Calculated properties

formula, space group, case, functional, remark, result
unsupported 8-cation-layer (011) slab cleaved from ferroelectric o-ZrO2 (Pca21), -, "polar direction c, N-for-O substitution on the positive side and F-for-O on the negative side, each at 1 per 38 Å²", one-shot HSE06 on r2SCAN+rVV10 orbitals and geometries, not checked against measurements; the bare film is only metastable, "energy change from the bare film (per pair of charges put on the faces, taking up HF and NH3 and giving off H2O, negative if favorable) 0.035 eV; IP − IP_bare (each from the bulk valence band edge and averaged over both faces) 0.21 eV"
ordered GeSe0.75S0.25, "P-1, No. 2", "sodium interstitial, chemically ordered alloy, growth conditions giving the lowest formation energy, Δμ(Na) = -2.17 eV with respect to elemental Na", r2SCAN+rVV10 with HSE06 band edges, a lower state may be missing; not checked against measurements, formation energy E_f of the defect with charge +1 for a Fermi level at the top of the valence band 1.59 eV; formation energy for EF in the middle of the band gap 2.32 eV
diffusion of sulfur along the Σ3 (112)[1-10] symmetrical tilt grain boundary in face-centered cubic rhodium, -, -, r²SCAN, this method missed its lab check, migration energy of the S–vacancy pair on Rh sites along [1-10] 0.76 eV; migration energy of the S–vacancy pair on Rh sites along [11-1] 1.03 eV; barrier to sulfur migration by an interstitial or interstitialcy mechanism along [1-10] 0.75 eV; barrier to sulfur migration by an interstitial or interstitialcy mechanism along [11-1] 2.72 eV
reaction Co(CO)3(NO)* → Co(CO)2(NO)* + CO* on Si-terminated CoSi2(111) precovered with 3.6 CO per nm², -, 1.12 nm² of surface per periodic cell, RPBE//rev-vdW-DF2, it binds differently on the clean surface; the clean surface's value is doubtful, "change in apparent activation energy relative to the clean surface, both measured from the gas phase 0.30 eV"
GaSb (F-43m) with C on 6.25% of the Sb sites (1.1×10²¹ cm⁻³), -, "periodic array of neutral dopants, at the undoped r2SCAN+rVV10 lattice", r²SCAN, the same calculation in HSE06 missed its lab check, relative change in the optical effective mass due to spin-orbit coupling for the undoped host at the same hole density in the rigid-band approximation 29 %
amorphous In-Ga-Zn-O (In:Ga:Zn = 3:2:1), -, "O atom (bonded to 1 In, 2 Ga and 1 Zn at 1.85 to 2.21 Å), pristine structure from quench run 6", r²SCAN, such values missed their lab check; a learned potential made the glass, nuclear quadrupole coupling constant C_Q of ¹⁷O 2.71 MHz; quadrupolar asymmetry parameter ηQ 0.86
gas-phase silylation Rh(MeCp)(chd) + SiH4 → Rh(SiH3)(chd) + MeCpH, -, "MeCpH: 1-methylcyclopentadiene, chd: 1,3-cyclohexadiene", ωB97X-D3(BJ), -, r(Rh–Si) for the bond formed in the first product 2.30 Å; Mayer's bond order for the new rhodium-silicon bond in the first-listed product 0.99; first product's Hirshfeld charge on rhodium 0.22 e; r_H–C (new bond in product 2) 1.11 Å; Mayer bond order (MBO) of the newly formed H–C bond in the second product 0.92
In-Zn-O in the amorphous phase (In:Zn at. ratio 5:1), -, "In atom (bonded to 5 O; 3.89 Å from the defect) at an O vacancy with one H 2.1 Å away (charge -1; as H on metal; the missing O was bonded to 3 In; the metals nearest to the vacant site are In at 1.7 Å, In at 1.8 Å, In at 2.2 Å, In at 3.6 Å and In at 3.9 Å)", r²SCAN, "not checked against measurements; a learned potential made the glass; the structure isn't a minimum in HSE06; metals trap two of the electrons, and in HSE06 such forms are almost never as stable as charge +1; without the cell's charged background, about 0.2 eV higher per unit of positive charge; with the core hole its sign may differ", "initial-state In 1s binding energy relative to the average for indium in the defect-free film -0.19 eV; In 1s BE shift (initial state only, same atom, defective minus pristine) 0.07 eV"
bare (110)-oriented molybdenum surface, -, "surface Mo atom (bonded to 10 Mo, and to Hf of the adsorbate; 0.1 Å below the adsorbate-free surface's top heavy atom) beside intact adsorbed Hf(OEt)4, surface coverage 0.65 nm⁻²", r2SCAN ΔSCF on r2SCAN+rVV10 geometries, "its lab check passed, but had no case like this", "BE(Mo 3d5/2) relative to the Fermi edge with single-line experimental calibration 227.37 eV; ΔEB(Mo 3d5/2) relative to the substrate line -0.53 eV; Mo 3d5/2 XPS shift due to initial-state effects, measured from the substrate's own peak -0.49 eV; final-state relaxation term in BE(Mo 3d5/2) − BE(substrate Mo 3d5/2) -0.04 eV"
a shorted capacitor of wurtzite Al0.75Sc0.25N (0001) between V(110) electrodes, -, "8 cation planes thick, ordered alloy with zigzag chains of the rarer cation, bcc V strained to fit the film, single domain, at the interface that the polarization points away from", r2SCAN+rVV10, not checked against measurements; the electrode is strained by up to 5.3%; an interface reacted, "distance along the interface normal from the film's last cations to the 1st electrode layer 2.30 Å; interface-plane rumpling on the electrode side 0.50 Å; Bader charge summed over the near half of the electrode, per interface area 8.81 e/nm²; mean QTAIM charge of the outermost N atoms in the film -1.99 e; furthest extent of the film's nitrogen beyond its last cation layer towards the electrode 3.30 Å"
anatase (titanium(IV) oxide), -, "manganese-for-titanium substitution, total magnetic moment 2 μB for q = +1 and 3 μB for q = 0", HSE, the same atoms are lower as another defect; the spin is unsure; may be a broken-symmetry spin state; the host also self-traps holes; such energies were too low in their lab check, "vertical optical ionization energy, hole to the valence band, initial charge state +1 2.07 eV"
wurtzite aluminium nitride, -, "silicon-for-aluminum substitution next to a germanium-for-aluminum substitution, charge 0, atom: Si with 4 N at 1.70 to 1.80 Å, part of the defect", HSE06 ΔSCF on r2SCAN geometries, such values missed their lab check; the frozen core may make Si's shifts 10 to 20% too large, Si 2p core-level shift with respect to Si_Al in the +1 charge state -0.84 eV
gaseous GaH2Et, -, name: ethyldihydridogallium, binary-encounter-Bethe (BEB) theory on G0W0 levels//ωB97X-D3(BJ), not checked against measurements, "rate coefficient for ionization by electron impact (Maxwell–Boltzmann distribution, k_BT_e = 2 eV) 2.4e-16 m³/s; rate coefficient for ionization by electron impact (Maxwell–Boltzmann distribution, k_BT_e = 3 eV) 2.1e-15 m³/s; rate coefficient for ionization by electron impact (Maxwell–Boltzmann distribution, k_BT_e = 5 eV) 1.4e-14 m³/s; rate coefficient for ionization by electron impact (Maxwell–Boltzmann distribution, k_BT_e = 10 eV) 7.2e-14 m³/s"
beta-Si3N4, P63/m, "Mg on Si's site next to P on Si's site, charge +1, spin 1, about C1 symmetry, nucleus: Si with 4 N at 1.72 to 1.74 Å, 3.54 Å from the atom with the most spin", PBEsol on HSE06 geometries, -, atomic spin population (Voronoi partitioning) 0.003 electrons
hexagonal gallium mononitride, -, "silicon-for-nitrogen substitution, uncharged, 1 unpaired spin per defect, 1×10^20 defects per cm³, mean over directions", r2SCAN + T-matrix and Boltzmann transport, this method missed its lab check; leaves out scattering by the defect's spin or reorientation; the change in the bonds probably reaches beyond the atoms calculated, "κL (300 K, defect mass perturbation only) 234 W/(m K); lattice thermal conductivity at 300 K with defect scattering from force-constant changes only 78.3 W/(m K)"
amorphous In-Zn oxide (In:Zn = 1:3), -, "O atom (bonded to 4 Zn; 2.80 Å from the defect) at an O vacancy holding one H (charge -1; as H on metal; the missing O was bonded to 3 In and 1 Zn; nearest metals In at 1.6 Å, In at 2.0 Å, Zn at 2.3 Å, In at 2.7 Å and In at 3.6 Å)", HSE06 on r2SCAN geometries, "such values missed their lab check; a learned potential made the glass; it may ionize in a larger cell; metals trap two of the electrons, and in HSE06 such forms are almost never as stable as charge +1", nuclear quadrupole coupling constant C_Q of ¹⁷O 2.92 MHz
O interstitial near the interfaces of HfO2 on SiO2 on Si(001), -, "0.6 Å into the Si from interface 1, the upper (001) face of Si against SiO2, bonded to 2 Si at charge 0, bonded to 2 Si at charge -2", r²SCAN, one site in one model; one charge is only metastable; its rebonding leaves an atom further out short of a bond; the defect moves or rebonds away from this site; not converged with the cell's size; its depth differs with its charge; the same calculation in HSE06 missed its lab check, "trap energy ET − EV for the 0/-1 transition, referenced to the Si valence band 3.18 eV; trap energy ET − EV for the 0/-2 transition, referenced to the Si valence band 2.12 eV"
(0001) surface of ruthenium with every fcc hollow occupied by one hydrogen atom, -, "N atom (in C8H23N2Si; bonded to H, 2 C and Si) of reacted SiH2(NEt2)2 (turned into C8H23N2Si (with H from the slab, on Ru)), surface coverage 0.63 nm⁻²", PBEsol ΔSCF on r2SCAN+rVV10 geometries, not checked against measurements; other products may be lower, "core-level N 1s binding-energy shift (relative to N bonded to 2 C and Si in gaseous SiH2(NEt2)2, after adding the adsorbate-free surface's work function) 2.19 eV"
hydroxylated (-111) face of monoclinic-phase HfO2 bearing 2.3 terminal and 2.3 bridging OH groups per square nanometer, -, "S atom (bonded to 3 F, and to O of the surface) of intact adsorbed SF4, surface coverage 0.76 nm⁻²", HSE06 ΔSCF on r2SCAN+rVV10 geometries, "its lab check passed, but had no case like this; partly dissociated, with a bond stretched by over 18%; at best metastable, as a reacted form is lower; less sure, as electrons probably drifted into a level that the hole pulls down; functionals disagree widely", "S 2p3/2 BE (vs. E_vac of the adsorbate-free surface, one-point calibration to experiment) 175.81 eV"
InGaZnO4, P2/m, "Ga on Zn's site next to Zn on Ga's site, with its cations ordered, net spin 1 μB at charge +1 and 0 μB at charge 0, in a metastable form at charge 0", HSE06 + one-dimensional multiphonon theory, "other routes probably dominate; such values missed their lab check badly, and real capture can be far faster", "direct MPE electron capture cross section at 300 K (initial charge +1) 1.2e-22 cm²; direct MPE electron capture cross section at 150 K (initial charge +1) 2.3e-24 cm²; direct MPE electron capture cross section at 450 K (initial charge +1) 2.5e-21 cm²; electron capture coefficient Cn at 300 K by direct multiphonon capture, initial charge state +1 2.8e-15 cm³/s; Eσ for electron capture near 300 K, initial charge state q = +1 0.19 eV"
"Si(100)-(2×1) with 0.5 ML NH2 and 0.5 ML H (one of each on every dimer, NH2 all on one side of the row)", -, "band of the symmetric C-H stretch of CH3 bonded to N (3 modes per cell) at the reacting site after the step N-H* + Hf(NEtMe)4 → N-Hf(NEtMe)3* + HNEtMe, cell covering 1.2 square nanometres", r2SCAN+rVV10, the product may have lower forms, intensity-weighted band centre (harmonic) 2928 cm-1; fundamental frequency in the Morse oscillator model 2792 cm-1; harmonic wavenumber with deuterium substituted for hydrogen 2103 cm-1
a Se vacancy near the interface of amorphous Al2O3 on monolayer WSe2, -, "1.5 Å into the monolayer WSe2 from interface 2, at a site bonded to 3 W", HSE06+D3(BJ), one site in one model; shallow levels aren't counted, charge state of lowest formation energy for EF at the WSe2 monolayer VBM 0.00 e; q_stable (EF = E_CBM of monolayer WSe2) -2 e
Co thermal ALD on Co(0001) with CoCl2 as the precursor and SiH4 as the co-reactant, -, "doses: 10 Pa for 2 s then 100 Pa for 10 s, with 5 s purges", a mean-field microkinetic model on RPBE//rev-vdW-DF2 (worse than guessing on published processes), "this model missed its lab check; growth may be false or begin too cold, as the functionals may put it too far downhill; some by-products' volatility is assumed; self-limited growth", net growth per cycle of cobalt at a deposition temperature of 100 °C 22 atoms/nm²; net growth per cycle of cobalt at a deposition temperature of 200 °C 19 atoms/nm²; net growth per cycle of cobalt at a deposition temperature of 300 °C 21 atoms/nm²; net growth per cycle of cobalt at a deposition temperature of 400 °C 21 atoms/nm²
W (wolfram), "Pm-3n, No. 223", "substitutional vanadium dopant, lowest-energy inequivalent site", r²SCAN, -, V Bader charge 0.91 e; μ(V) 0 μB; trace of the relaxation volume tensor -2.5 Å^3; nearest V–W separation 2.47 Å